Calculated properties

r2SCAN+rVV10 gives Ga-Lu co-doped wurtzite AlN with 4.17% Ga and 4.17% Lu on the cation sites (zero external stress, random alloy modelled by one Al₄₄Ga₂Lu₂N₄₈ SQS) a mean Bader net atomic charge on aluminum of 2.50 e, a mean Bader net atomic charge on gallium of 1.65 e, a mean Bader net atomic charge on lutetium of 1.93 e and a mean Bader net atomic charge on nitrogen of -2.44 e.
r2SCAN+rVV10 predicts that rock salt AlN with Mg on 4.17% of the cation sites and Hf on 4.17% of the cation sites (stress-free, one quasi-random Al44Mg2Hf2N48 cell) has a mean Bader net atomic charge on aluminum of 2.54 e, a mean Bader net atomic charge on hafnium of 2.41 e, a mean Bader net atomic charge on magnesium of 1.71 e and a mean Bader net atomic charge on nitrogen of -2.50 e.
r2SCAN+rVV10 predicts that wurtzite AlN alloyed with Gd at 25% of the cation sites (zero external stress, random alloy modelled by one Al₃₆Gd₁₂N₄₈ SQS) has a mean Bader net atomic charge on aluminum of 2.48 e, a mean Bader net atomic charge on gadolinium of 1.86 e and a mean Bader net atomic charge on nitrogen of -2.33 e.
r2SCAN+rVV10 gives wurtzite Al₀.₈₃Sc₀.₁₇N with charge-compensating vacancies on 2.08% of cation sites and 2.08% of N sites (zero external stress, random alloy modelled by one Al₃₉Sc₈N₄₇ SQS) a mean Bader net atomic charge on aluminum of 2.49 e, a mean Bader net atomic charge on scandium of 1.89 e and a mean Bader net atomic charge on nitrogen of -2.39 e.
r2SCAN+rVV10 predicts that sphalerite-structure Al₀.₇₅Sc₀.₂₅N:In (4.17 at.% of cations) (zero external stress, random alloy modelled by one Al₃₄Sc₁₂In₂N₄₈ SQS) has a mean Bader net atomic charge on aluminum of 2.48 e, a mean Bader net atomic charge on scandium of 1.87 e, a mean Bader net atomic charge on indium of 1.48 e and a mean Bader net atomic charge on nitrogen of -2.29 e.
r2SCAN+rVV10 gives sphalerite-structure AlN:Sc (8.33 at.% of cations) (zero external stress, random alloy modelled by one Al₄₄Sc₄N₄₈ SQS) a mean Bader net atomic charge on aluminum of 2.49 e, a mean Bader net atomic charge on scandium of 1.87 e and a mean Bader net atomic charge on nitrogen of -2.44 e.
r2SCAN+rVV10 gives germanium-doped zinc blende Al₀.₆₇Sc₀.₃₃N, 12.5% of cation sites, with vacancy compensation on 4.17% of cation sites (zero external stress, random alloy modelled by one Al₂₄Sc₁₆Ge₆N₄₈ SQS) a mean Bader net atomic charge on aluminum of 2.48 e, a mean Bader net atomic charge on scandium of 1.87 e, a mean Bader net atomic charge on germanium of 2.03 e and a mean Bader net atomic charge on nitrogen of -2.12 e.
r2SCAN+rVV10 gives wurtzite Al₀.₆₇Sc₀.₃₃N alloyed with Ga at 8.33% of the cation sites ((0001) growth plane, 0% biaxial strain, disorder represented by a single quasi-random Al₂₈Sc₁₆Ga₄N₄₈ supercell) a mean Bader net atomic charge on aluminum of 2.49 e, a mean Bader net atomic charge on scandium of 1.88 e, a mean Bader net atomic charge on gallium of 1.63 e and a mean Bader net atomic charge on nitrogen of -2.22 e.